DFT results

At the r²SCAN level, In3AsSb2 (P-3m1, #164) (P3m1 ordered phase, 17% dissimilar pairs) (remark: doubtful: a label or description may not fit the structure that was computed) shows a calculated energy band gap of 0.00 eV.
According to HSE, Pd3S (Cmcm, #63) (under uniaxial strain of +3% in the [100] direction, other dimensions fixed) has a calculated energy band gap of 0.00 eV.
At the HSE level, Zr4MoGa3 (I4/mcm) (at 8 GPa) shows a calculated energy band gap of 0.00 eV.
According to MN15-L, RhPbRbF6 (F-43m, #216) has a calculated energy band gap of 2.62 eV.
At the HSE level, Sn2PbSrO6 (I-42m, #121) (+3% biaxial (100) strain at constant perpendicular cell length) shows a calculated energy band gap of 2.47 eV.
According to AM05, RhV4Nb (F-43m, #216) has a calculated energy band gap of 0.00 eV.
According to HSE, V3CrC2N2 (P-6m2, #187) has a calculated energy band gap of 0.00 eV.
At the HSE level, CaWO4 (I41/a) (+2% biaxial strain in the (100) plane) shows a calculated energy band gap of 5.54 eV.
At the vdW-DF2 level, GaCoV2 (Immm, #71) (under +2.25% shear between [001] and [010]) shows a calculated energy band gap of 0.00 eV.
According to B1WC, TaBiSe4 (Pnna, #52) has a calculated energy band gap of 0.51 eV.
At the HSE level, B3 BeS (biaxially strained by +2% in the (001) plane) shows a calculated energy band gap of 3.83 eV. In the lab, unstrained BeS (F-43m) shows a band gap of 5.5 eV.
According to HSE, TiTaWCo (F-43m) has a calculated energy band gap of 0.00 eV.